Computed values

| compound | symmetry | system | method | remark | result |
|---|---|---|---|---|---|
| CH3C adsorbed on Ru/Si-terminated CsCl-type RuSi(110) | - | - | optB88-vdW//rev-vdW-DF2 | the same calculation in rev-vdW-DF2 missed its lab check | E_f (vs. CH4(g), H2(g)) 1.91 eV |
| Ta(CH3)Cl(a) → TaCl(a) + CH3(a) at the Al-terminated Al3Ta(110) surface | - | - | rev-vdW-DF2 | this method puts whole depositions too far uphill | energy of reaction with all species adsorbed separately 0.38 eV |
| Cu | Fm-3m | Mg-F pair (Mg on Cu's site and F on Cu's site), 108-site supercell, 4.04 Å apart, on lattice sites 3.57 Å apart, sharing no host neighbours | r²SCAN | - | closest F-Cu contact 2.21 Å; offset Δr(F) from the lattice site 0.47 Å |
| m-HfO2 | - | carbon–hydrogen complex (C_O–H_i), charge -1, at a 4-fold site of O, C1 symmetry, local vibrational mode: the highest of 2, mainly a stretch of C-H | r²SCAN | - | vibrational frequency in the harmonic approximation 2922 cm⁻¹; ω_harm (defect H → D) 2150 cm⁻¹; harmonic vibrational wavenumber after ¹²C → ¹³C isotopic substitution of the defect's C 2913 cm⁻¹ |